First-principles data

- ferroelectric orthorhombic ZrO2 (100)/orthorhombic Si2N2O (110) heterojunction: r2SCAN+rVV10 with HSE06 band edges valence band discontinuity ΔE_v (positive if higher in ZrO2) -1.34 eV, conduction band discontinuity ΔE_c (positive if higher in ZrO2) -2.49 eV
- delafossite PtCoO2 (0001) on ferroelectric orthorhombic ZrO2 (110), coincidence cell 2: r2SCAN+rVV10 shortest nearest-neighbor distance across the interface 2.03 Å, interface dipole Δ 1.17 eV
- bcc Ta (100) on tetragonal LaOCl (001), coincidence cell 2: r2SCAN+rVV10 shortest nearest-neighbor distance across the interface 2.56 Å, interface dipole Δ 0.740 eV
- Cmcm InVO4(011) on Pm-3m SrTiO3(100): r2SCAN+rVV10 with HSE06 band edges valence band discontinuity ΔE_v (positive if higher in InVO4) -1.26 eV, conduction band discontinuity ΔE_c (positive if higher in InVO4) 0.0561 eV